thortveitite-type In2Ge2O7 in C2/m, No. 12, (001) in-plane biaxial strain of +1.5% by r²SCAN+D3(BJ) (remark: without LO-TO splitting) => top zone-centre optical mode 1013 cm^-1
AuPO4 in I-4, No. 82 by MACE-MPA-0 (machine-learned potential) (remark: without LO-TO splitting) => top zone-centre optical mode 894 cm^-1
strontium copper oxide (SrCu2O3) in Cmmm, No. 65 by CHGNet 0.3.0 (machine-learned potential) (remark: without LO-TO splitting) => top zone-centre optical mode 500 cm^-1
tantalum oxide (TaO2) in P-3m1, No. 164 by r²SCAN+D3(BJ) (remark: without LO-TO splitting) => top zone-centre optical mode 598 cm^-1
PdCd2 intermetallic in P-3m1, No. 164 by LDA (remark: without LO-TO splitting) => top zone-centre optical mode 186 cm^-1
Hf2AlSiGe in Imm2, No. 44 by PBEsol (remark: without LO-TO splitting) => top zone-centre optical mode 427 cm^-1
SnGe4Si in Imm2, at 1.5 GPa by GFN1-xTB (tight binding) (remark: without LO-TO splitting) => top zone-centre optical mode 346 cm^-1
AgAu5Sn2 intermetallic in I4/mmm, No. 139 by PET-MAD-S 1.6 (machine-learned potential) (remark: without LO-TO splitting) => top zone-centre optical mode 134 cm^-1
PtPbSbO6 in P312, No. 149 by r2SCAN (remark: without LO-TO splitting) => top zone-centre optical mode 617 cm^-1
Nb6TiPt intermetallic in Pm-3, No. 200 by PET-OMat-S (machine-learned potential) (remark: without LO-TO splitting) => top zone-centre optical mode 253 cm^-1
WAg2Cu intermetallic in P4/mmm, No. 123 by PBEsol (remark: without LO-TO splitting) => top zone-centre optical mode 206 cm^-1
Al7As5Sb2 in I-4m2, No. 119 by GFN1-xTB (tight binding) (remark: without LO-TO splitting) => top zone-centre optical mode 390 cm^-1
cesium calcium cadmium bromide (Cs2CaCdBr6) in Fm-3m, No. 225 by PET-MAD-S 1.6 (machine-learned potential) (remark: without LO-TO splitting) => top zone-centre optical mode 202 cm^-1
TiPtAu2 intermetallic in Cmcm, No. 63 by PBEsol (remark: without LO-TO splitting) => top zone-centre optical mode 222 cm^-1
scandium indium aluminum nitride (Sc2InAlN4) in P4mm, No. 99 by PET-OMat-S (machine-learned potential) (remark: without LO-TO splitting) => top zone-centre optical mode 725 cm^-1
Al3P2Sb in P-4m2, No. 115 by r2SCAN (remark: without LO-TO splitting) => top zone-centre optical mode 446 cm^-1
CrB-type NiB by HSE06 (remark: without LO-TO splitting) => top zone-centre optical mode 799 cm^-1
K2Na2SeTe in P4mm, No. 99 by PBEsol (remark: without LO-TO splitting) => top zone-centre optical mode 197 cm^-1
Ti6Nb4CoPd intermetallic in I4/mmm, No. 139, (110) in-plane biaxial strain of +1% by PBEsol (remark: without LO-TO splitting) => top zone-centre optical mode 267 cm^-1
sodium thorium arsenide (Na2ThAs2) in P-3m1, No. 164 by vdW-DF-cx (remark: without LO-TO splitting) => top zone-centre optical mode 197 cm^-1
NbPd2Al intermetallic in P4/mmm, No. 123, P = 8 GPa by HSE06 (remark: without LO-TO splitting) => top zone-centre optical mode 333 cm^-1
cadmium mercury beryllium selenide (Cd2HgBe2Se5) in R3m, No. 160 by PBEsol (remark: without LO-TO splitting) => top zone-centre optical mode 533 cm^-1
magnesium zinc selenide (Mg3ZnSe4) in R-3m, No. 166, P = 10 GPa by PBEsol (remark: without LO-TO splitting) => top zone-centre optical mode 368 cm^-1
SrCaMg4Si2Sn2 in Amm2, No. 38, constrained to the SrCaMg4Ga2Sn2 lattice by PET-MAD-S 1.6 (machine-learned potential) (remark: without LO-TO splitting) => top zone-centre optical mode 298 cm^-1
TiZr2N in Immm by PET-MAD-S 1.6 (machine-learned potential) (remark: without LO-TO splitting) => top zone-centre optical mode 638 cm^-1
strontium vanadium nickel arsenide (SrVNiAs2) in I-4m2, No. 119 by MACE-MPA-0 (machine-learned potential) (remark: without LO-TO splitting) => top zone-centre optical mode 243 cm^-1
hafnium palladium silicide (Hf2PdSi2) in Immm, No. 71 by HSEsol (remark: without LO-TO splitting) => top zone-centre optical mode 468 cm^-1
BaNiZnF6 in P312 by PBEsol (remark: without LO-TO splitting) => top zone-centre optical mode 440 cm^-1
WTe3Se8 in R-3m, No. 166, P = 1 GPa by r²SCAN+rVV10 (remark: without LO-TO splitting) => top zone-centre optical mode 219 cm^-1
CaCu5-type SrPt5, (10-10) in-plane biaxial strain of +2.4% by r2SCAN (remark: without LO-TO splitting) => top zone-centre optical mode 205 cm^-1
Gd2Ru3Pt intermetallic in R-3m, No. 166 by SevenNet-0 (machine-learned potential) (remark: without LO-TO splitting) => top zone-centre optical mode 253 cm^-1
AgAuCuNbTe4 in P222, No. 16 by r2SCAN (remark: without LO-TO splitting) => top zone-centre optical mode 244 cm^-1